Calculated properties

Task: estimate the DFT-HSE06 result for 2H-tin(IV) sulfide in P3̄m1 (wavelength: 662).
Answer: 662 nm refractive index calculated with the HSE06 hybrid functional 2.76 and optical birefringence at a wavelength of 662 nm based on the HSE06 electronic structure 0.070

Q: What does r2SCAN with the gap of HSE06, with independent particles give for HfTa3SiB3O16 in P-4m2?
A: The largest principal refractive index in the long-wavelength limit is 2.10 and the effective single-oscillator energy is 10.2 eV.

Task: estimate the G0W0@r2SCAN, with spin-orbit coupling where it matters, at 300 K result for Ca2SnGeTe4 in Cm (start: r²SCAN, carriers: holes).
Answer: hole DOS effective mass (G0W0) 0.13 mₑ

Q: What does a learned potential, harmonic, on a structure that the potential relaxed and DFT didn't give for dizirconium silicide in I4/mcm?
A: The lowest zone-center optical phonon frequency (MLIP, imaginary shown as negative) is 150 cm^-1, the ML-potential frequency of the top Gamma-point phonon excluding the LO shift is 339 cm^-1, the lowest phonon frequency at cell-doubling wavevectors from a machine-learning potential (negative if imaginary) is 104 cm^-1, the MLIP minimum phonon frequency ω_min (negative if imaginary, otherwise 0) is 0 cm^-1, the highest phonon wavenumber calculated with a machine-learning force field is 340 cm^-1 and the first moment of the normalised phonon DOS from a machine-learned potential is 213 cm^-1.

Q: What does r2SCAN+U give for sodium cuprate(III) in C2/m (temperature: 300)?
A: The lattice thermal conductivity along the most conductive direction at room temperature (BTE, r2SCAN+U) is 41.11 W/m-K, the directionally averaged isotopically pure lattice thermal conductivity κ_lat at room temperature from the Boltzmann transport equation with r²SCAN+U is 19.16 W/m-K, the Γ_4ph/Γ_total of heat-carrying phonons at room temperature (r2SCAN+U, BTE) is 13.6 %, the phonon mean free path at 50% cumulative lattice thermal conductivity at room temperature (BTE, r2SCAN+U) is 25.8 nm, the BTE-calculated LTC along the a axis at room temperature using r2SCAN+U is 6.07 W/m-K and the κ_lat,b (300 K, BTE, r²SCAN+U) is 41.11 W/m-K.

Task: estimate the DFT-r2SCAN result for NbZr₆N₈ in Fm3̄m.
Answer: atomic volume 12.5 Å³/atom

Task: estimate the DFT-r2SCAN result for a SnGa₂ZnN₄(112) slab in I4̄ (remark: may be polar).
Answer: surface energy γ 1.92 J m⁻²

Q: What does r2SCAN+rVV10 give for ZnCdGe₂P₄ in I4̄ (temperature: 300)?
A: The r2SCAN Boltzmann-transport lattice thermal conductivity κl along the best-conducting direction at room temperature is 20.50 W/m-K, the isotropic average of the lattice thermal conductivity tensor at room temperature without isotopic disorder (phonon Boltzmann equation, r2SCAN meta-GGA) is 21.50 W/m-K, the 4ph scattering rate Γ_4ph normalised by the total rate for heat-carrying modes at room temperature (BTE with r2SCAN force constants) is 9.6 %, the cutoff MFP giving half of the total lattice thermal conductivity at room temperature by the BTE with the r2SCAN meta-GGA is 376.5 nm, the a-axis lattice thermal conductivity at room temperature (r2SCAN, phonon BTE) is 20.50 W/m-K and the κL along b at room temperature (r2SCAN, phonon BTE) is 20.50 W/m-K.